Calculated properties

We ran r2SCAN molecular dynamics on the recoil ejection of SiCl(OH) from the surface of reconstructed amorphous SiO2 with OH, plus 1.4 HCl per nm² (kick along the outward normal to the group SiCl(OH) as a whole, which has 2 Si-O bonds to the surface and whose Si lies 2.65 Å below the highest atom, 1.45 nm² cell at 0 K) (remark: not checked against measurements; a learned potential made the glass) and found that its outward kinetic energy left to the SiClO(OH) once it has escaped (estimated after a recoil of 18.82 eV) is 1.16 eV and its outward kinetic energy left to the SiClO(OH) once it has escaped (estimated after a recoil of 19.86 eV) is 2.24 eV.